Compound & System & Method & Remark & ⁶⁷Zn C_Q [MHz] \\
\hline
amorphous InGaZnO₄ with a low mass density of 5.24 g cm⁻³ & Zn atom (bonded to 4 O; 3.52 Å from the defect) at interstitial H (charge -1; as H on metal; nearest metals In at 1.9 Å, In at 2.1 Å, Ga at 3.1 Å, Ga at 3.1 Å and Zn at 3.4 Å) & LAK on r²SCAN geometries & such values missed their lab check; a learned potential made the glass; usually not the lowest form at this charge & 21.5 \\